Simulation summary

According to DFT (r2SCAN), Ca₃Ru₄Ga₄ (space group I4̄3m) has an intensity reflection coefficient at 450 nm of 38 %, an intensity reflection coefficient at 550 nm of 51 %, an intensity reflection coefficient at 633 nm of 60 % and an intensity reflection coefficient at 650 nm of 62 %.

At the r2SCAN+rVV10 level, Ga₄Bi₃As (space group P4̄3m) shows an intensity reflection coefficient at 450 nm of 40 %, an intensity reflection coefficient at 550 nm of 40 %, an intensity reflection coefficient at 633 nm of 40 % and an intensity reflection coefficient at 650 nm of 40 %.

According to DFT (r2SCAN), In₄Sn₅Bi (space group P4/mmm) has an intensity reflection coefficient at 450 nm of 85 %, an intensity reflection coefficient at 550 nm of 85 %, an intensity reflection coefficient at 633 nm of 83 % and an intensity reflection coefficient at 650 nm of 83 %.

At the DFT (r2SCAN) level, Zr₅Sn₂C₃ (space group R3̄m) shows an intensity reflection coefficient at 450 nm of 46 %, an intensity reflection coefficient at 550 nm of 51 %, an intensity reflection coefficient at 633 nm of 49 % and an intensity reflection coefficient at 650 nm of 49 %.

According to r2SCAN+rVV10, ScBi (scandium bismuthide) (space group P6₃/mmc) has an intensity reflection coefficient at 450 nm of 46 %, an intensity reflection coefficient at 550 nm of 45 %, an intensity reflection coefficient at 633 nm of 45 % and an intensity reflection coefficient at 650 nm of 45 %.

At the DFT (r2SCAN) level, YbHgPb (space group P6₃/mmc) shows an intensity reflection coefficient at 450 nm of 62 %, an intensity reflection coefficient at 550 nm of 62 %, an intensity reflection coefficient at 633 nm of 63 % and an intensity reflection coefficient at 650 nm of 64 %.

At the DFT (r2SCAN) level, MgScZr₂N₄ (space group Imma) shows an intensity reflection coefficient at 450 nm of 22 %, an intensity reflection coefficient at 550 nm of 10 %, an intensity reflection coefficient at 633 nm of 3 % and an intensity reflection coefficient at 650 nm of 2 %.

At the r2SCAN+rVV10 level, La₆Ge₂PSe₃ (space group C2/m) shows an intensity reflection coefficient at 450 nm of 32 %, an intensity reflection coefficient at 550 nm of 28 %, an intensity reflection coefficient at 633 nm of 28 % and an intensity reflection coefficient at 650 nm of 29 %.

At the DFT (r2SCAN) level, Mn₃Co₄Sb (space group I4/mmm) shows an intensity reflection coefficient at 450 nm of 55 %, an intensity reflection coefficient at 550 nm of 51 %, an intensity reflection coefficient at 633 nm of 41 % and an intensity reflection coefficient at 650 nm of 40 %.

According to r2SCAN+rVV10, Sr3InO (space group P63/mmc) has an intensity reflection coefficient at 450 nm of 33 %, an intensity reflection coefficient at 550 nm of 52 %, an intensity reflection coefficient at 633 nm of 50 % and an intensity reflection coefficient at 650 nm of 48 %.

According to DFT (r2SCAN), RuAl₄ (space group Cm) has an intensity reflection coefficient at 450 nm of 51 %, an intensity reflection coefficient at 550 nm of 50 %, an intensity reflection coefficient at 633 nm of 48 % and an intensity reflection coefficient at 650 nm of 47 %.

At the DFT (r2SCAN) level, Nb₂Mo₂C₃ (space group C2/m) shows an intensity reflection coefficient at 450 nm of 51 %, an intensity reflection coefficient at 550 nm of 56 %, an intensity reflection coefficient at 633 nm of 56 % and an intensity reflection coefficient at 650 nm of 56 %.

According to DFT (r2SCAN), Y₆Mg₂ON (space group Fm3̄m) has an intensity reflection coefficient at 450 nm of 50 %, an intensity reflection coefficient at 550 nm of 51 %, an intensity reflection coefficient at 633 nm of 43 % and an intensity reflection coefficient at 650 nm of 44 %.

At the r2SCAN+rVV10 level, La₅PTe₄ (space group I4/mmm) shows an intensity reflection coefficient at 450 nm of 21 %, an intensity reflection coefficient at 550 nm of 19 %, an intensity reflection coefficient at 633 nm of 15 % and an intensity reflection coefficient at 650 nm of 14 %.

At the DFT (r2SCAN) level, La₃Mg₂Ga₉ (space group Immm) shows an intensity reflection coefficient at 450 nm of 60 %, an intensity reflection coefficient at 550 nm of 61 %, an intensity reflection coefficient at 633 nm of 60 % and an intensity reflection coefficient at 650 nm of 60 %.

At the DFT (r2SCAN) level, La3Zn4Si2 (space group C2/m) shows an intensity reflection coefficient at 450 nm of 42 %, an intensity reflection coefficient at 550 nm of 49 %, an intensity reflection coefficient at 633 nm of 51 % and an intensity reflection coefficient at 650 nm of 51 %.

At the DFT (r2SCAN) level, Ca₄NiZn₃ (space group Pmm2) shows an intensity reflection coefficient at 450 nm of 59 %, an intensity reflection coefficient at 550 nm of 66 %, an intensity reflection coefficient at 633 nm of 67 % and an intensity reflection coefficient at 650 nm of 67 %.

At the DFT (r2SCAN) level, YZrIn₂ (space group P4/mmm) shows an intensity reflection coefficient at 450 nm of 47 %, an intensity reflection coefficient at 550 nm of 48 %, an intensity reflection coefficient at 633 nm of 50 % and an intensity reflection coefficient at 650 nm of 50 %.

At the DFT (r2SCAN) level, Ca₃AgGa₂ (space group Cmmm) shows an intensity reflection coefficient at 450 nm of 49 %, an intensity reflection coefficient at 550 nm of 56 %, an intensity reflection coefficient at 633 nm of 63 % and an intensity reflection coefficient at 650 nm of 65 %.

At the DFT (r2SCAN) level, Sc2Ru3Sn (space group P-3m1) shows an intensity reflection coefficient at 450 nm of 43 %, an intensity reflection coefficient at 550 nm of 47 %, an intensity reflection coefficient at 633 nm of 44 % and an intensity reflection coefficient at 650 nm of 42 %.

According to DFT (r2SCAN), La₃Ag₂In₂ (space group C2/m) has an intensity reflection coefficient at 450 nm of 48 %, an intensity reflection coefficient at 550 nm of 53 %, an intensity reflection coefficient at 633 nm of 57 % and an intensity reflection coefficient at 650 nm of 57 %.

According to DFT (r2SCAN), Sr₂ZnIn₇ (space group P4̄m2) has an intensity reflection coefficient at 450 nm of 67 %, an intensity reflection coefficient at 550 nm of 62 %, an intensity reflection coefficient at 633 nm of 58 % and an intensity reflection coefficient at 650 nm of 58 %.

According to DFT (r2SCAN), EuPdCd (space group Pnma) has an intensity reflection coefficient at 450 nm of 49 %, an intensity reflection coefficient at 550 nm of 53 %, an intensity reflection coefficient at 633 nm of 57 % and an intensity reflection coefficient at 650 nm of 57 %.

At the DFT (r2SCAN) level, Ba₂Pd₆ZnIn (space group R3̄) shows an intensity reflection coefficient at 450 nm of 48 %, an intensity reflection coefficient at 550 nm of 48 %, an intensity reflection coefficient at 633 nm of 50 % and an intensity reflection coefficient at 650 nm of 51 %.